DFT results

We ran r²SCAN ΔSCF on r²SCAN+rVV10 geometries on an O atom (in a molecule with no bond to the surface; bonded to B and C; accepting an H bond from O; one of 3 alike) of intact adsorbed B(OMe)3 on α-cristobalite SiO2(101) with 4.9 single silanols per nm² (coverage 0.61 per nm²) (remark: its lab check passed, but had no case like this) and found that its core-level O 1s binding energy (from the vacuum level of the adsorbate-free surface, calibrated to one measured line) is 539.05 eV, its core-level O 1s binding-energy shift (relative to the substrate's own line) is 1.08 eV, its initial-state part of the O 1s shift (relative to the substrate's own line) is 0.87 eV and its final-state (screening) part of the O 1s shift (relative to the substrate's own line) is 0.21 eV. When solid Hf2(C8H14NO2)2(OiPr)6 (C8H14NO2 has SMILES COCCN=C(C)C=C(C)[O-]) (molecular crystal, P-1, Z = 1 per primitive cell, hypothetical packing taken from the Zr analogue) is calculated with PBE0-D4//rev-vdW-DF2 (remark: the same calculation in rev-vdW-DF2 missed its lab check on differences between like compounds; melting and decomposition are ignored; this method overstates metal-organics' vapor pressures, on average over tenfold), the log10 of the vapor pressure in Pa (25 °C) is -3.5, the log10 of the vapor pressure in Pa (125 °C) is 2.9, the log10 of the vapor pressure in Pa (175 °C) is 5.0, the log10 of the vapor pressure in Pa (225 °C) is 6.6 and the sublimation temperature at a vapor pressure of 1 Torr is 383 K. When F randomly substituted for Al in Al (aluminum) (space group Fm-3m) (concentration of 12.0 per 100 host sites, no thermal vibrations, isotropic average) is calculated with r²SCAN + Kubo-Greenwood on PBEsol geometries (remark: the lattice partly rebuilt itself on relaxing), the residual resistivity is 44.0 μΩ cm and the residual resistivity per defect concentration is 3.7 μΩ cm per % of sites. We ran HSE06 on r²SCAN+rVV10 geometries on antipolar orthorhombic (Pbca) ZrO2 with Ga on 6.25% of the cation sites and compensating vacancies on 1.56% of the O sites (clamped to the polar phase's (001) plane at +2% biaxial strain, in its own lowest orientation, one quasi-random Zr30Ga2O63 cell) (remark: not checked against measurements) and found that its energy relative to the polar Pca21 film is 14.5 meV per formula unit. We ran r²SCAN on HSE06 geometries on a complex of a Ge-on-Al substitution and a Zn-on-Al substitution in w-aluminum nitride (charge -1, spin 1/2, about C1 symmetry, nucleus: N with 3 Al at 1.87 to 1.89 Å and 1 Ge at 2.00 Å, 2.0 Å from the atom with the most spin) (remark: this charge is never the stable one; in a test radical the isotropic part was over 25% off the all-electron value) and found that its isotropic ¹⁴N hyperfine coupling a is 74.3 MHz and its axial ¹⁴N hyperfine coupling b (A∥ = a + 2b) is 5.45 MHz. When diffusion of the pair of substitutional Ta and a vacancy on Al sites along the Σ5 (310)[001] symmetric tilt grain boundary in CsCl-type IrAl is calculated with r2SCAN meta-GGA (remark: not checked against measurements), the migration barrier (along [001]) is 3.09 eV, the migration barrier (along [1-30]) is 5.44 eV, the migration barrier in the easiest direction minus the bulk's is -1.29 eV and the migration barrier in the easiest direction minus the bulk's, plus the segregation energy is -2.49 eV. We ran HSE06 hybrid DFT on an O vacancy near the interface of Al2SiO5 on GaN(0001) (4.8 Å into the amorphous Al2SiO5 from interface 2, the N face, (000-1), of GaN against Al2SiO5, at a site bonded to 3 Al) (remark: one site in one model; includes a wider rearrangement of the stack; not converged with the cell's size; a lower structure may be missing; this method missed its lab check) and found that its effective correlation energy U (charge +1) is -2.15 eV. We ran HSE06 hybrid DFT on H interstitial in amorphous In-W-O (In:W = 5:1) (averaged over samples) (remark: a learned potential made the glass; the activation energy is too high, to judge by measurements on In-Ga-Zn oxides) and found that its long-range migration barrier from the deepest site (charge +1) is 1.39 eV. We ran HSE06 on r²SCAN geometries on the recoil ejection of Cl from the surface of aminated monoclinic HfO2(001), with 3.8 bridging NH2 and 3.8 bridging OH per nm², then modified (added HCl: 5.7 per nm²) (kick along the outward normal to the Cl atom, which has no covalent bonds to the surface and lies 0.08 Å below the highest atom, 1.06 nm² cell at 0 K) (remark: not checked against measurements; it's an ion on the surface but leaves neutral, so this includes moving an electron) and found that its frozen-atom removal energy (to take neutral Cl far away with every atom frozen) is 5.28 eV. When the band of the symmetric Mo-O stretch of O bonded to three Mo (one mode per cell) at the reacting site after the step OMe* → O* + CH3* (earlier: OMe is adsorbed alone) on pristine Mo(110) slab (computational cell 1.1 nm² in area) is calculated with rev-vdW-DF2 (remark: not checked against measurements; the product may have lower forms), the infrared intensity (per cell, field normal to the surface) is 3.9 km/mol. We ran B3LYP-D4/C-PCM on the first intermediate in the aqueous cleavage of the Si-Si bond of Si(OH)3-SiF3 (a cluster model of silicon) by OH⁻ (3 further explicit waters, etchant at 1 mol/L, associative path; at this point: adduct) and found that its Si-Si distance (bond to the leaving group) is 2.434 Å. We ran TASK on an As vacancy in the interfacial region between HfO2 and the Ga-terminated GaAs(001) substrate (site 4.7 Å inside GaAs from interface 1, where the upper (001) face of GaAs, terminated by cations, meets HfO2, with 4 Ga nearest neighbours) (remark: one site in one model; the same calculation in HSE06 missed its lab check) and found that its effective correlation energy U (charge +2) is -0.38 eV and its effective correlation energy U (charge +1) is 1.20 eV. When the gas-phase oxidative addition WCp2 + GeH4 → WH(GeH3)Cp2 is calculated with ωB97M-V//ωB97X-D3(BJ) (remark: this method missed its lab check on transition metals' reaction enthalpies; strong spin-orbit coupling is left out), the reaction enthalpy at 298 K is -193.1 kJ/mol, the Gibbs energy of reaction at 100 °C and 1 bar is -132.4 kJ/mol, the Gibbs energy of reaction at 200 °C and 1 bar is -116.2 kJ/mol, the Gibbs energy of reaction at 300 °C and 1 bar is -100.1 kJ/mol and the Gibbs energy of reaction at 400 °C and 1 bar is -84.3 kJ/mol. When an extra Rh atom in amorphous Ge2As3Se5 (charge 0, mean over cells' lowest sites) is calculated with PBEsol on r²SCAN geometries (remark: not checked against measurements; a learned potential made the glass; charge or spin leaves the guest in some cells; the guest binds to a flaw of the glass in some cells; the glass settled further in some cells), the solution energy (against bulk Rh) is -0.18 eV and the solution energy (against a free Rh atom) is -6.85 eV. When a Cl atom (bonded to 4 Cu of the surface) of the adsorbed product of the step SiH2Cl2 → SiH2Cl* + Cl* on pristine copper (100) substrate (at a coverage of 0.99/nm²) is calculated with PBEsol ΔSCF on r²SCAN+rVV10 geometries (remark: its lab check passed, but had no case like this; the product may have lower forms), the core-level Cl 2p3/2 binding energy (from the Fermi level, calibrated to one measured line) is 198.76 eV. We ran RPBE//rev-vdW-DF2 on an adlayer of CoCp on Co/Si-terminated CoSi2(110) (slab area 1.62 × 10⁻¹⁴ cm² per cell) (remark: not checked against measurements; a forced packing, past saturation) and found that its mean formation energy per adsorbate (4.9 per nm², against Co(s), CH4(g) and H2(g)) is 7.39 eV. We ran optB86b-vdW on r²SCAN geometries on Ag diffusion via vacancies in NbSi2 (niobium disilicide) (space group P6222) (Si-site substitutional–vacancy pair, vacancy also on the Si site) (remark: not checked against measurements) and found that its solute-vacancy binding energy (positive if they attract) is 0.17 eV. When the band of the rock of CH3 bonded to C (mixed with the wag of CH2 bonded to C and Zn; the 2nd highest in wavenumber of 4 such; one mode per cell) at the reacting site before the step ZnEt* → Zn* + Et* (earlier: ZnEt2 dissociates at its bond to Et) on pristine Ru(0001) slab (computational cell 1.0 nm² in area) is calculated with rev-vdW-DF2 (remark: such values missed their lab check in r2SCAN+rVV10), the harmonic wavenumber is 1110 cm-1. We ran HSE06 hybrid DFT on an interstitial Pd atom in B20 ruthenium monosilicide (remark: a lower state may be missing; a charge may not be stable; a further charge may be stable; this method missed its lab check) and found that its lowest stable charge is -1 e. When SiMe2(NMe2)2 adsorbed on fluorinated bixbyite In2O3(111), with 3.4 bridging F per nm² (molecularly adsorbed at 0.56 per nm²) is calculated with RPBE-D3//r²SCAN+rVV10 (remark: not checked against measurements; a bond of the surface opens), the adsorption energy (negative if bound) is -1.03 eV. When the gas-phase ligand exchange Sc(Me-amd)3 + AlH3 → ScH(Me-amd)2 + AlH2(Me-amd) (Me-amd: N,N'-dimethylacetamidinate) is calculated with PBE0-D3(BJ)//ωB97X-D3(BJ) (remark: not checked against measurements), the reaction enthalpy at 298 K is -11.8 kJ/mol. When the reaction [Cd(C2H8N2)(H2O)4]²⁺ ⇌ [Cd(C2H8N2)(OH)(H2O)2]⁺ + H2O + H⁺ in aqueous solution (ligand, in any protonation state: ethylenediamine) is calculated with PBE0-D3(BJ)/SMD//B3LYP-D4 with no outer waters and a literature proton hydration energy (remark: the same calculation in ωB97M-V/SMD missed its lab check; the method's mean absolute error on like measurements is 4.1 log units), the pKa at 25 °C is 11.4. When Ru substituting for Si at the coincidence interface of C54 TiSi2(001) with Ti-terminated TiN(111) (1 solute per 1.38 nm², 7:19 surface-cell coincidence, twist 4.2°, TiN strain -3.1% and -3.6%, axes set so that a < b < c) is calculated with r2SCAN meta-GGA (remark: not checked against measurements; an idealized interface, with no sites tried inside the TiN; may depend strongly on the coverage; the host has moments that may be an artifact; the interface was relaxed in a higher electronic state; the solute relaxes over 1 Å off that site), the segregation energy from a substitutional site in bulk TiSi2 (negative if bound) (most stable site) is -2.18 eV. We ran r2SCAN meta-GGA on an In atom (bonded to 6 O at 2.08 to 2.44 Å) in amorphous In-Ga oxide (In:Ga = 3:1) (defect-free, quenched sample 8) (remark: such values missed their lab check, which had only other elements; a learned potential made the glass) and found that its quadrupole coupling C_Q of ¹¹⁵In is 174 MHz and its field-gradient asymmetry η is 0.72.